Simulation summary

According to r²SCAN, Mn4NiAl5 (space group P4/mmm) has a formation energy of -0.39 eV/atom.